Compound	Space group	System	Theory	Shortest F–F distance [angstrom]	Shortest F–C distance [angstrom]	Shortest F–Ta distance [angstrom]	Shortest C–C distance [angstrom]	Shortest C–Ta distance [angstrom]	Shortest Ta–Ta distance [angstrom]
TaC	Fm-3m	randomly placed F atoms on C sites, 2.9 per 100 lattice sites, or 6% of the C sites	PBEsol	2.45	2.77	2.13	3.03	2.02	2.86